{"formula": "w-Al0.67Sc0.33N with 8.33% As on the anion sublattice", "case": "stress-free, one quasi-random Al32Sc16N44As4 cell, single domain", "xc": "r²SCAN+rVV10", "remark": "not checked against measurements", "piezoelectric constant e33 [C m⁻²]": 1.70, "piezoelectric constant e31 [C m⁻²]": -0.55, "piezoelectric constant e15 [C m⁻²]": -0.24, "e31,f piezoelectric coefficient of a substrate-clamped film [C m⁻²]": -1.30}
{"formula": "Hf0.5Zr0.5O2 (polar orthorhombic, Pca2_1) with Ca on 3.12% of cation sites and O-site vacancies of which 1.56% of O sites are compensating and 1.56% uncompensated", "case": "stress-free, one quasi-random Zr16Hf15CaO62 cell, single domain, axis 1 the long one and 3 along the polarization as counted from fluorite", "xc": "HSE06", "remark": "not checked against measurements", "piezoelectric constant e33 [C m⁻²]": -0.86, "piezoelectric constant e31 [C m⁻²]": -1.16, "piezoelectric constant e32 [C m⁻²]": -1.14, "piezoelectric constant e15 [C m⁻²]": -0.03, "piezoelectric constant e24 [C m⁻²]": 0.73}
{"formula": "polar orthorhombic (Pca21) Hf0.5Zr0.5O2 with Sr on 6.25% of the cation sites and Ta on 12.5% of the cation sites", "case": "stress-free, one quasi-random Hf13Zr13Ta4Sr2O64 cell, single domain, axis 1 the long one and 3 along the polarization as counted from fluorite", "xc": "r²SCAN", "remark": "not checked against measurements", "piezoelectric constant e33 [C m⁻²]": -1.22, "piezoelectric constant e31 [C m⁻²]": -2.51, "piezoelectric constant e32 [C m⁻²]": -2.01, "piezoelectric constant e15 [C m⁻²]": -0.26, "piezoelectric constant e24 [C m⁻²]": 0.89}
{"formula": "HfO2:Se in the polar Pca21 orthorhombic phase, 6.25% anion-site substitution", "case": "stress-free, Hf32O60Se4 cell, single domain, axis 1 the long one and 3 along the polarization as counted from fluorite", "xc": "PBEsol", "remark": "not checked against measurements", "piezoelectric constant e33 [C m⁻²]": -1.51, "piezoelectric constant e31 [C m⁻²]": -1.05, "piezoelectric constant e32 [C m⁻²]": -0.53, "piezoelectric constant e15 [C m⁻²]": -0.09, "piezoelectric constant e24 [C m⁻²]": 0.45}
{"formula": "polar orthorhombic (Pca21) Hf0.5Zr0.5O2 with Pr on 12.5% of the cation sites and compensating vacancies on 3.12% of the O sites", "case": "stress-free, one quasi-random Hf14Zr14Pr4O62 cell, single domain, axis 1 the long one and 3 along the polarization as counted from fluorite", "xc": "LDA", "remark": "not checked against measurements", "piezoelectric constant e33 [C m⁻²]": -1.27, "piezoelectric constant e31 [C m⁻²]": -0.20, "piezoelectric constant e32 [C m⁻²]": -1.12, "piezoelectric constant e15 [C m⁻²]": 0.22, "piezoelectric constant e24 [C m⁻²]": 0.85}
{"formula": "Sc/V co-substituted Pca2₁ HfO2 (Sc on 3.12% of cation sites, V on 3.12% of cation sites)", "case": "stress-free, one quasi-random Hf30ScVO64 cell, single domain, axis 1 the long one and 3 along the polarization as counted from fluorite", "xc": "r²SCAN+rVV10", "remark": "not checked against measurements", "piezoelectric constant e33 [C m⁻²]": -1.56, "piezoelectric constant e31 [C m⁻²]": -2.35, "piezoelectric constant e32 [C m⁻²]": -1.78, "piezoelectric constant e15 [C m⁻²]": -0.39, "piezoelectric constant e24 [C m⁻²]": 0.60}
{"formula": "Sc/P co-substituted Pca2₁ Hf0.5Zr0.5O2 (Sc on 9.38% of cation sites, P on 9.38% of cation sites)", "case": "stress-free, one quasi-random Hf13Zr13Sc3P3O64 cell, single domain, axis 1 the long one and 3 along the polarization as counted from fluorite", "xc": "r²SCAN", "remark": "not checked against measurements", "piezoelectric constant e33 [C m⁻²]": -0.21, "piezoelectric constant e31 [C m⁻²]": -1.12, "piezoelectric constant e32 [C m⁻²]": -1.09, "piezoelectric constant e15 [C m⁻²]": -0.05, "piezoelectric constant e24 [C m⁻²]": 0.78}
{"formula": "wurtzite GaN alloyed with Sr and Sn at 8.33% and 8.33% of the cation sites, respectively", "case": "stress-free, one quasi-random Ga40Sr4Sn4N48 cell, single domain", "xc": "r²SCAN+rVV10", "remark": "not checked against measurements", "piezoelectric constant e33 [C m⁻²]": 0.79, "piezoelectric constant e31 [C m⁻²]": -0.42, "piezoelectric constant e15 [C m⁻²]": -0.36, "e31,f piezoelectric coefficient of a substrate-clamped film [C m⁻²]": -0.67}
{"formula": "wurtzite GaN alloyed with Ca and Nb at 8.33% and 4.17% of the cation sites, respectively", "case": "stress-free, one quasi-random Ga42Ca4Nb2N48 cell, single domain", "xc": "PBEsol", "remark": "not checked against measurements", "piezoelectric constant e33 [C m⁻²]": 0.97, "piezoelectric constant e31 [C m⁻²]": -0.42, "piezoelectric constant e15 [C m⁻²]": -0.28, "e31,f piezoelectric coefficient of a substrate-clamped film [C m⁻²]": -0.77}
{"formula": "Sc/V co-substituted Pca2₁ HfO2 (Sc on 9.38% of cation sites, V on 9.38% of cation sites)", "case": "stress-free, one quasi-random Hf26Sc3V3O64 cell, single domain, axis 1 the long one and 3 along the polarization as counted from fluorite", "xc": "HSE06", "remark": "not checked against measurements; functionals disagree widely", "piezoelectric constant e33 [C m⁻²]": -0.70}
{"formula": "Ba/Nb co-substituted Pca2₁ Hf0.5Zr0.5O2 (Ba on 6.25% of cation sites, Nb on 12.5% of cation sites)", "case": "stress-free, one quasi-random Hf13Zr13Nb4Ba2O64 cell, single domain, axis 1 the long one and 3 along the polarization as counted from fluorite", "xc": "r²SCAN", "remark": "not checked against measurements", "piezoelectric constant e33 [C m⁻²]": -1.61, "piezoelectric constant e31 [C m⁻²]": -2.97, "piezoelectric constant e32 [C m⁻²]": -2.46, "piezoelectric constant e15 [C m⁻²]": -0.43, "piezoelectric constant e24 [C m⁻²]": 0.60}
{"formula": "Ca/Ta co-substituted Pca2₁ HfO2 (Ca on 6.25% of cation sites, Ta on 12.5% of cation sites)", "case": "stress-free, one quasi-random Hf26Ta4Ca2O64 cell, single domain, axis 1 the long one and 3 along the polarization as counted from fluorite", "xc": "LDA", "remark": "not checked against measurements", "piezoelectric constant e33 [C m⁻²]": -1.23, "piezoelectric constant e31 [C m⁻²]": -1.28, "piezoelectric constant e32 [C m⁻²]": -1.31, "piezoelectric constant e15 [C m⁻²]": -0.06, "piezoelectric constant e24 [C m⁻²]": 0.90}